Simulation summary

crystal & space group & theory & formation energy [eV per atom] \\
\hline
rhombohedral Ga7N6 & R3m & DFT-r2SCAN & -0.57 \\
rhombohedral SnGa2LiSb & R3m & r²SCAN+rVV10 & -0.25 \\
monoclinic Co2Er3Ge4 & C2/m & DFT-r2SCAN & -0.73 \\
trigonal AgLuP2S6 & P-31c & HSE06+D3 & -0.81 \\
BaAg2Te2 & Pnma & HSE06+D3 & -0.94 \\
tetragonal Fe5Te4 & P4mm & DFT-r2SCAN & -0.09 \\
hexagonal In3Ni2Sc3 & P-62m & DFT-r2SCAN & -0.53 \\
monoclinic TiZrLa2O4N2 & P2_1 & DFT-r2SCAN & -3.03 \\
cubic Au3Dy3Sb4 & I-43d & DFT-r2SCAN & -0.94 \\
rhombohedral SnSrN2 & R-3m & r²SCAN+rVV10 & -0.51 \\
cubic AcSb & Fm-3m & DFT-r2SCAN & -1.52 \\
hexagonal Mn3W2Si & P6_3/mmc & DFT-r2SCAN & -0.14 \\